Calculated properties

In2Ga3AsSb4 (Cm) by r²SCAN => unit-cell edge length a 7.609 Å, lattice constant b 4.393 Å, c-axis length 18.14 Å
intermetallic Co4NiCu (P3m1, No. 156) by r²SCAN => unit-cell edge length a 2.473 Å, c-axis length 24.39 Å
TaTiMo2Al12 (Fmmm), Si substituting for Al (next to 8 Al and 4 Mo), 1 in 24 by r²SCAN => unit-cell edge length a 7.611 Å, lattice constant b 7.591 Å, c-axis length 16.79 Å, ⟨dNN⟩ (dopant site, 12-fold coordination) 2.731 Å, relative change in mean atomic volume -0.165 %
Cu2SrSiS4 (I-42m, No. 121) by r²SCAN => unit-cell edge length a 6.208 Å, c-axis length 8.194 Å
PtNi2Cu4 (R3m), Co substituting for Cu (next to 6 Cu, 3 Ni and 3 Pt), 25% Co by GGA-PBEsol => unit-cell edge length a 2.569 Å, c-axis length 42.91 Å, ⟨dNN⟩ (dopant site, 12-fold coordination) 2.548 Å, relative change in mean atomic volume -0.829 %
Nb4Hf3C2N5 (P1, No. 1) by r²SCAN => unit-cell edge length a 3.158 Å, lattice constant b 7.147 Å, c-axis length 7.850 Å
barium indium oxide (BaInO3) (Pm-3m, No. 221), Hg dopant on an In site, 1/7 substitution by r²SCAN => unit-cell edge length a 4.212 Å, ⟨dNN⟩ (dopant site, 6-fold coordination) 2.036 Å, relative change in mean atomic volume -0.479 %
magnetite (triiron tetraoxide), Cl dopant on a Fe site (4-fold site), 1/12 substitution by r²SCAN => unit-cell edge length a 8.546 Å, ⟨dNN⟩ (dopant site, 4-fold coordination) 2.317 Å, relative change in mean atomic volume 3.415 %
calcium oxide (CaO4) (P2/m, No. 10) by GGA-PBEsol => unit-cell edge length a 3.203 Å, lattice constant b 3.216 Å, c-axis length 6.165 Å, crystal density 2.741 g/cm3, mean nearest-neighbour distance 1.569 Å, ∠(a, c) of the conventional cell 96.78 degrees
zincblende cadmium monosulfide, Be dopant on a Cd site, 1/16 substitution by GGA-PBEsol => unit-cell edge length a 5.757 Å, ⟨dNN⟩ (dopant site, 4-fold coordination) 2.151 Å, relative change in mean atomic volume -3.436 %
intermetallic Sc3Pd4Ag (R-3m, No. 166), Ni dopant on a Pd site (next to 3 Ag, 6 Pd and 5 Sc), 1/16 substitution by r²SCAN => unit-cell edge length a 4.602 Å, c-axis length 22.36 Å, ⟨dNN⟩ (dopant site, 14-fold coordination) 2.979 Å, relative change in mean atomic volume -0.825 %
intermetallic Zr3Ni (Cmcm, No. 63), Cu dopant on a Ni site, 1/6 substitution by r²SCAN => unit-cell edge length a 3.243 Å, lattice constant b 10.74 Å, c-axis length 9.189 Å, ⟨dNN⟩ (dopant site, 6-fold coordination) 2.687 Å, relative change in mean atomic volume 0.498 %
intermetallic Ni13Au3 (Amm2, No. 38), Pt dopant on an Au site (next to 2 Au and 10 Ni), 1/6 substitution by GGA-PBEsol => unit-cell edge length a 7.100 Å, lattice constant b 7.206 Å, c-axis length 7.288 Å, ⟨dNN⟩ (dopant site, 12-fold coordination) 2.568 Å, relative change in mean atomic volume -0.449 %
tin germanide (SnGe11) (P-4m2, No. 115), P dopant on a Ge site (site 1 of 6), 1/44 substitution by r²SCAN => unit-cell edge length a 4.080 Å, c-axis length 17.18 Å, ⟨dNN⟩ (dopant site, 4-fold coordination) 2.440 Å, relative change in mean atomic volume 0.169 %
potassium silver fluoride (K3Ag2F7) (Ccce, No. 68), Zn dopant on an Ag site, 1/4 substitution by GGA-PBEsol => unit-cell edge length a 6.055 Å, lattice constant b 21.29 Å, c-axis length 6.054 Å, ⟨dNN⟩ (dopant site, 6-fold coordination) 2.009 Å, relative change in mean atomic volume -3.147 %
intermetallic MgAuIn (F-43m, No. 216) by r²SCAN => unit-cell edge length a 6.450 Å, crystal density 8.319 g/cm3, mean nearest-neighbour distance 2.793 Å, smallest interatomic separation 2.793 Å
D024 TiPt3 (P63/mmc) by r²SCAN => unit-cell edge length a 5.551 Å, c-axis length 9.039 Å, crystal density 17.44 g/cm3, mean nearest-neighbour distance 2.770 Å, smallest interatomic separation 2.770 Å; vs measured: a = 5.52, c = 9.029 Å (D0_24, Ni3Ti type)
Rb2N3I (P4/mbm, No. 127) by HSE => unit-cell edge length a 6.341 Å, c-axis length 8.176 Å
barium lanthanum zinc sulfide (BaLa2ZnS5) (I4/mcm, No. 140), Ce dopant on a La site, 1/8 substitution by GGA-PBEsol => unit-cell edge length a 7.863 Å, c-axis length 13.51 Å, ⟨dNN⟩ (dopant site, 8-fold coordination) 2.946 Å, relative change in mean atomic volume -0.409 %
scandium gallium nitride (Sc6GaN7) (I4/mmm, No. 139), C dopant on a N site (site 1 of 4), C doping level: 7.14% by r²SCAN => unit-cell edge length a 3.175 Å, c-axis length 31.21 Å, ⟨dNN⟩ (dopant site, 6-fold coordination) 2.233 Å, relative change in mean atomic volume 0.861 %
FeB4 (P63/mmc), Al substituting for B (7-fold site), 1 in 32 by GGA-PBEsol => unit-cell edge length a 2.892 Å, c-axis length 10.04 Å, ⟨dNN⟩ (dopant site, 7-fold coordination) 2.113 Å, relative change in mean atomic volume 3.680 %
PtPdSi (P4/nmm) by r²SCAN => unit-cell edge length a 3.815 Å, c-axis length 6.206 Å
TaSi3C4 (Amm2, No. 38), Nb dopant on a Ta site, 1/4 substitution by r²SCAN => unit-cell edge length a 3.145 Å, lattice constant b 6.412 Å, c-axis length 9.027 Å, ⟨dNN⟩ (dopant site, 4-fold coordination) 2.061 Å, relative change in mean atomic volume 0.055 %
enargite-type copper selenophosphate, I dopant on a Se site (site 3 of 3), 1/16 substitution by r²SCAN => unit-cell edge length a 7.827 Å, lattice constant b 6.707 Å, c-axis length 6.396 Å, ⟨dNN⟩ (dopant site, 4-fold coordination) 2.704 Å, relative change in mean atomic volume 2.856 %
Zn2AlNO2 (Cmc21), Ga substituting for Al, 1 in 6 by r²SCAN => unit-cell edge length a 9.485 Å, lattice constant b 5.541 Å, c-axis length 5.180 Å, ⟨dNN⟩ (dopant site, 4-fold coordination) 1.895 Å, relative change in mean atomic volume 0.636 %
intermetallic YNi2Ga (P63/mmc, No. 194) by r²SCAN => unit-cell edge length a 4.110 Å, c-axis length 8.914 Å
intermetallic TaPd3 (P21/m, No. 11), Ni dopant on a Pd site (site 4 of 4), 1/24 substitution by r²SCAN => unit-cell edge length a 4.847 Å, lattice constant b 5.482 Å, c-axis length 9.242 Å, ⟨dNN⟩ (dopant site, 12-fold coordination) 2.735 Å, relative change in mean atomic volume -0.772 %
Al4GeSiO10 (Amm2) by HSE => unit-cell edge length a 9.250 Å, lattice constant b 3.551 Å, c-axis length 9.245 Å
copper manganese oxide (Cu6MnO8) (I4/mmm, No. 139), Bi dopant on a Cu site, 1/12 substitution by r²SCAN => unit-cell edge length a 6.456 Å, c-axis length 9.096 Å, ⟨dNN⟩ (dopant site, 4-fold coordination) 2.167 Å, relative change in mean atomic volume 2.900 %
tantalum aluminum carbide (Ta3Al2C) (P4132, No. 213), Be dopant on an Al site, Be doping level: 6.25% by r²SCAN => unit-cell edge length a 7.047 Å, ⟨dNN⟩ (dopant site, 12-fold coordination) 2.827 Å, relative change in mean atomic volume -0.505 %
intermetallic YPt2Sn, thin film exposing the (10-10) face, roughly 12 angstroms thick by GGA-PBEsol => unit-cell edge length a 4.511 Å, lattice constant b 8.957 Å, mean nearest-neighbour distance 2.714 Å, thickness d from the bottommost to the topmost atom 10.05 Å
gold tin antimonide (Au5Sn2Sb2) (C2/m, No. 12) by GGA-PBEsol => unit-cell edge length a 13.25 Å, lattice constant b 4.440 Å, c-axis length 8.900 Å, crystal density 11.53 g/cm3, mean nearest-neighbour distance 2.779 Å, ∠(a, c) of the conventional cell 126.3 degrees